compound	system	method	result
tetragonal (P42/nmc) ZrO2 with Ca on 3.12% of the cation sites and compensating vacancies on 1.56% of the O sites	clamped to the polar phase's (001) plane at +1% biaxial strain, in its own lowest orientation, one quasi-random Zr31CaO63 cell	r2SCAN+rVV10	effective coordination number of Ca 6.5; mean bond length of Ca 2.339 Å; effective coordination number of Zr 6.2; mean bond length of Zr 2.143 Å; effective coordination number of O 3.1; mean bond length of O 2.147 Å
polar orthorhombic (Pca21) Hf0.5Zr0.5O2 with Ca on 3.12% of the cation sites and compensating vacancies on 1.56% of the O sites	(001) film at +1% biaxial strain, one quasi-random Zr16Hf15CaO63 cell	r2SCAN+rVV10	effective coordination number of Ca 6.0; mean bond length of Ca 2.309 Å; effective coordination number of Hf 6.6; mean bond length of Hf 2.135 Å; effective coordination number of Zr 6.6; mean bond length of Zr 2.150 Å